Computed values

When the (101) surface of LuBa2Cu3O6 (P4/mmm) (7.2 Å film) is calculated with r2SCAN+D4 (remark: doubtful: it includes the strain energy of another functional's geometry), the surface energy is 1.11 J/m².
When the (101) facet of tetragonal Zr2Ni (I4/mcm, #140) (4.0 Å film) is calculated with DFT-PBEsol, the surface energy is 1.91 J/m².
When the (001) surface of Mo (Im-3m) (9.5 Å film) is calculated with DFT-PBE, the surface energy is 3.17 J/m². Experimentally, Mo (bcc, Im-3m) has a mean surface energy of 2.2 J/m².
When the (11-20) facet of rhombohedral Ba2N (R-3m, #166) (9.9 Å film) is calculated with DFT-PBEsol, the surface energy is 0.35 J/m².
We ran PBE+D3(BJ) on the (100) surface of In2AlAs3 (Imm2) (6.3 Å film) (remark: doubtful: it includes the strain energy of another functional's geometry) and found that its surface energy is 0.77 J/m².
When the (0001) facet of quartz-type GeO2 (7.7 Å film) is calculated with DFT-r2SCAN (remark: doubtful: it includes the strain energy of another functional's geometry), the surface energy is 0.92 J/m².
We ran revPBE on the (001) facet of wolframite NiWO4 (5.0 Å film) (remark: doubtful: it includes the strain energy of another functional's geometry) and found that its surface energy is 0.77 J/m².
When the (001) surface of Co3Se4 (C2/m) (5.4 Å film) is calculated with DFT-PBE, the surface energy is 0.69 J/m².
When the (110) facet of cubic BeTe (F-43m, #216) (11.9 Å film) is calculated with SevenNet-l3i5 (machine-learned potential), the surface energy is 0.36 J/m².
We ran DFT (LDA) on the (10-10) facet of trigonal TaMoN2 (P-3m1, #164) (7.4 Å film) and found that its surface energy is 2.56 J/m².
We ran MACE-MPA-0+D3(BJ) (machine-learned potential) on the (10-10) facet of trigonal In3Al3P3Sb2As (P31m, #157) (18.9 Å film) and found that its surface energy is 0.41 J/m².
We ran SevenNet-l3i5 (machine-learned potential) on the (110) surface of Li2AgIn (F-43m) (4.6 Å film) and found that its surface energy is 0.51 J/m².
When the (11-20) facet of rhombohedral YSc2AlN4 (R3m, #160) (8.0 Å film) is calculated with DFT-PBE, the surface energy is 2.14 J/m².
We ran PBE+D3(BJ) on the (100) surface of CsNa2BO3 (Pmmn) (8.8 Å film) (remark: doubtful: it includes the strain energy of another functional's geometry) and found that its surface energy is 0.87 J/m².
We ran PET-OMat-S (machine-learned potential) on the (11-20) facet of hexagonal Ca3SSe2 (P-6m2, #187) (8.2 Å film) and found that its surface energy is 0.67 J/m².
We ran DFT-PBE on the (100) facet of orthorhombic NiGe (Pnma, #62) (8.0 Å film) (remark: doubtful: it includes the strain energy of another functional's geometry) and found that its surface energy is 1.64 J/m².
When the (010) facet of orthorhombic TiVSi4 (Amm2, #38) (8.7 Å film) is calculated with DFT-r2SCAN, the surface energy is 1.88 J/m².
We ran MACE-MPA-0 (machine-learned potential) on the (10-10) facet of rhombohedral Mo3CP2 (R32, #155) (9.4 Å film) and found that its surface energy is 2.07 J/m².
We ran DFT-r2SCAN on the (11-20) facet of hexagonal InBi (P63/mmc, #194) (8.7 Å film) (remark: doubtful: it includes the strain energy of another functional's geometry) and found that its surface energy is 0.30 J/m².
When the (001) surface of AuCu2Sn (Cmcm) (8.8 Å film) is calculated with PBE+D3(BJ) (remark: doubtful: it includes the strain energy of another functional's geometry), the surface energy is 1.53 J/m².
We ran MACE-MPA-0 (machine-learned potential) on the (010) facet of monoclinic Li2ZnGeO4 (C2/m, #12) (5.8 Å film) and found that its surface energy is 0.95 J/m².
When the (11-20) facet of trigonal CdZnS2 (P3m1, #156) (3.9 Å film) is calculated with DFT-PBEsol, the surface energy is 0.34 J/m².
We ran DFT-PBEsol on the (11-20) surface of Lu (P63/mmc) (8.6 Å film) and found that its surface energy is 1.26 J/m².
When the (110) facet of tetragonal Sc3In2N5 (I4/mmm, #139) (4.5 Å film) is calculated with DFT (LDA) (remark: doubtful: it includes the strain energy of another functional's geometry), the surface energy is 1.24 J/m².